Calculated properties

crystal, theory, electron barrier from the first layer into the second [eV], hole barrier from the first layer into the second [eV], calculated first layer's gap [eV], calculated second layer's gap [eV]
GaAsSb (Sb fraction 0.5)–Al0.3125Ga0.6875As0.375Sb0.625 heterointerface grown on InP(001), HSE06+SOC, 0.375, -0.00310, 0.741, 1.11
GaAs0.375Sb0.625/GaAs0.625Sb0.375 on AlP0.375Sb0.625(001), HSE06+SOC, -0.158, 0.126, 0.636, 0.604
In0.125Ga0.875As/In0.3125Ga0.6875P on GaAs(001), HSE06+SOC, 0.412, 0.459, 1.09, 1.96
germanium–Si0.40625Ge0.53125Sn0.0625 heterointerface grown on Ge(001), HSE06+SOC, -0.132, 0.193, 0.716, 0.776